Q: What does r2SCAN+rVV10 give for P2₁/c LaTaO₄(001) on top of Cmc2₁ Si₂N₂O(100)?
A: The smallest cross-interface atomic separation is 1.58 angstrom.